amorphous SiO2 surface carrying 4.1 × 10¹⁴ OH/cm², band of the bend of OH bonded to Si (mixed with the Si-O stretch of OH bonded to Si; the 2nd highest in wavenumber of 3 such; one mode per cell) at the reacting site before the step (O)2Hf(NEtMe)2* + H2O → (O)2Hf(NEtMe)(OH)* + HNEtMe (earlier: Hf(NEtMe)4 binds at O-H and loses NEtMe as HNEtMe, then the grafted group loses NEtMe as HNEtMe to another O-H), 1.5 nm² cell by r²SCAN+rVV10 (remark: such values missed their lab check in r2SCAN+rVV10; one small patch, and a learned potential made the glass) => harmonic wavenumber 920 cm^-1